r2SCAN+rVV10 run on Al3B2P5 (R3m) finished: mean electron effective mass = 0.38 electron masses
PBEsol+D3(BJ) run on K3La3S3Se2Te (Cm) (remark: doubtful) finished: mean electron effective mass = 0.67 electron masses
r2SCAN run on SrGaAlTe4 (P4/nbm) finished: mean electron effective mass = 0.27 electron masses
MS1 run on BaLaO6SrTa (R3) finished: mean electron effective mass = 0.95 electron masses
r2SCAN+D3(BJ) run on La2SSeTe (P2/m) finished: mean electron effective mass = 0.61 electron masses
HSE06 run on Al6As2P3Sb (Cm) (remark: doubtful) finished: mean electron effective mass = 0.32 electron masses
r2SCAN run on CaGeO6Y2 (R-3) finished: mean electron effective mass = 0.55 electron masses
mTASK run on Pb3SSeTe (P3m1) finished: mean electron effective mass = 0.45 electron masses
PBEsol run on AlInO6TiZn (R3) finished: mean electron effective mass = 0.66 electron masses
MS1 run on BaBrClH4O2 (Cm) finished: mean electron effective mass = 0.53 electron masses
WC run on rubidium gold telluride (RbAu3Te2) (P-3m1) (remark: doubtful: it relaxed to a cell whose proportions differ from the given one's by over 8%) finished: mean electron effective mass = 0.23 electron masses
PBEsol run on K2Na2STe (P4mm) finished: mean electron effective mass = 0.25 electron masses